DFT results

r2SCAN gives La$_{2}$Ir [P4$_{2}$/mnm, no. 136] an Im ε$_{inter}$ at ħω = 0.5 eV of 25, an Im ε$_{inter}$ at ħω = 0.75 eV of 32, an Im ε$_{inter}$ at ħω = 1 eV of 28, an Im ε$_{inter}$ at ħω = 1.25 eV of 26, an Im ε$_{inter}$ at ħω = 1.5 eV of 32 and an Im ε$_{inter}$ at ħω = 2 eV of 12.